Calculated properties

Formula, Space group, Case, Functional, Remark, Result
O vacancy near the SiO2/4H-SiC interface on the polar basal-plane faces, -, "depth 4.0 Å in a-SiO2 from interface 1, on Si-face 4H-SiC (0001), site with 2 Si bonds", TASK, one site in one model; shallow levels aren't counted, stable charge across the gap of 4H-SiC 0.00 e
"Zr–Pt pair (neutral atoms, isolated)", -, "lowest-lying state found, rV(r)/(Z_1Z_2) in atomic units", scalar-relativistic r2SCAN, not checked against measurements, screening function (0.35 Å apart) 0.0817; screening function (0.4 Å apart) 0.0642; screening function (0.45 Å apart) 0.0506; screening function (0.5 Å apart) 0.0398; screening function (0.6 Å apart) 0.0257; screening function (0.7 Å apart) 0.0173
a-In–Ga–Zn–O with cation ratio In:Ga:Zn = 2:1:1, -, "O atom (neighbours Zn at 1.89 Å (which has 4 O), Zn at 1.96 Å (4 O), In at 2.09 Å (5 O), Zn at 2.19 Å (5 O); 2.5 Å from the defect) at an O vacancy (charge +2; the missing O was bonded to 3 In and 1 Zn; nearest metals In at 2.1 Å, In at 2.4 Å, Zn at 2.5 Å, In at 2.8 Å and Zn at 3.1 Å)", r2SCAN, "not checked against measurements; a learned potential made the glass; includes a lasting rearrangement of the glass; without the cell's charged background, about 0.2 eV higher per unit of positive charge; with the core hole its sign may differ", initial-state O 1s binding-energy shift (relative to its element's mean in the defect-free film) -0.40 eV; initial-state O 1s binding-energy shift (relative to the same atom without the defect) -0.45 eV
the reaction Co(CO)3(NO)(g) + 2/3 Si3H8(g) → CoSi2(s) + 3 CO(g) + 1/6 H2(g) + NH3(g) + H2O(g), -, -, RPBE//rev-vdW-DF2, "this method missed its lab check, putting depositions too far uphill", electronic reaction energy -1.96 eV; reaction free energy with each gas at 1 bar (200 °C) -3.78 eV; reaction free energy with each gas at 1 bar (300 °C) -4.20 eV; reaction free energy with each gas at 1 bar (400 °C) -4.61 eV
2H-tungsten diselenide, P6_3/mmc, "chromium in an interstitial position (Cr_i), atoms exchanged with reservoirs of the pure elements", r2SCAN+rVV10 with HSE06 band edges, a lower state may be missing; not checked against measurements, formation energy with Fermi level in mid gap 1.96 eV; most stable charge with Fermi level in mid gap 1 e
interstitial-type H defect near the interface of an orthorhombic Hf0.5Zr0.5O2(100) layer on non-crystalline Al2O3, -, "amorphous Al2O3 layer, 2.5 Å away from interface 2, bonded to 1 oxygen when the charge is +1 and to 2 aluminum when it is -1", HSE06, one site in one model; this method missed its lab check, effective correlation energy U (charge 0) -4.25 eV
gaseous Ta(OEt), -, name: ethoxotantalum, binary-encounter-Bethe (BEB) theory on Hartree-Fock orbitals with an ωB97M-V threshold, not checked against measurements; Hartree-Fock's electronic state may differ from DFT's, "electron-impact ionization rate coefficient (Maxwellian electrons, kT = 2 eV) 1.6e-15 m³/s; electron-impact ionization rate coefficient (Maxwellian electrons, kT = 3 eV) 7.6e-15 m³/s; electron-impact ionization rate coefficient (Maxwellian electrons, kT = 5 eV) 3.1e-14 m³/s; electron-impact ionization rate coefficient (Maxwellian electrons, kT = 10 eV) 1.1e-13 m³/s"
α-germanium monotelluride, -, substitutional hydrogen on the tellurium site (H_Te), HSE06, -, "distance from the H atom to its nearest neighbour, Ge (charge +1) 1.62 Å; displacement of the H atom from the lattice site (charge +1) 1.13 Å; distance from the H atom to its nearest neighbour, Ge (charge -1) 1.72 Å; displacement of the H atom from the lattice site (charge -1) 1.26 Å"
reaction Ru(cymene)(chd)* → Ru(cyclo[C(C(CH3)2)CHCHC(CH3)CHCH])(chd)* + H* on Ru(0001) precovered with 5.0 H per nm², -, "1.59 nm² cell, chd: 1,3-cyclohexadiene, cymene: p-cymene", harmonic transition-state theory on optB88-vdW//rev-vdW-DF2, "the same calculation in rev-vdW-DF2 missed its lab check on clean surfaces' barriers; the search may have missed a lower arrangement of the layer; may be too fast, as any rise to the separated fragments isn't counted", log10 of the forward rate constant in s⁻¹ (200 °C) 9.9; log10 of the forward rate constant in s⁻¹ (300 °C) 10.5; log10 of the forward rate constant in s⁻¹ (400 °C) 10.9
CHCCHCHC* → CCHCHC* + CH* on Al-terminated γ-TiAl(110), -, -, rev-vdW-DF2, this method missed its lab check, activation barrier from the adsorbed reactant 0.48 eV
wurtzite zinc(II) oxide, P6_3mc, "substitutional copper on the zinc site (Cu_Zn), charge 0, spin 1/2, about Cs symmetry, nucleus: Zn with 4 O at 1.97 Å, 3.23 Å from the atom with the most spin", r2SCAN on HSE06 geometries, its structure isn't quite that of the measured centre, quadrupole coupling eQVzz/h of ⁶⁷Zn 1.63 MHz; net spin on the atom (in its Voronoi cell) 0.004 electrons
InGaZnO4 quenched into the amorphous state at 270 K ps⁻¹, -, "O atom (bonded to 3 In and 1 Ga; 3.98 Å from the defect) at an O vacancy (charge +2; the missing O was bonded to 2 In and 2 Zn; nearest metals In at 2.2 Å, In at 2.4 Å, Zn at 2.7 Å, Zn at 2.9 Å and Zn at 3.1 Å)", HSE06 on r2SCAN geometries, such values missed their lab check; a learned potential made the glass, quadrupole coupling C_Q of ¹⁷O 2.58 MHz